First-principles data

crystal; symmetry; system; method; remark; ²⁹Si a_iso [MHz]; anisotropic part b of the silicon-29 hyperfine interaction (where A∥ = a + 2b) [MHz]
4H-SiC; P63mc; Hg on Si's site, 4H polytype, charge +1, spin 3/2, on the hexagonal site of Si, about C3v symmetry, nucleus: Si with 4 C at 1.86 to 1.88 Å, 1.86 Å from the atom with the most spin, mean of 3 alike, the lower in isotropic coupling's size of 2 such; r2SCAN on HSE06 geometries; the isotropic part lacks core polarization; 5.64; -0.24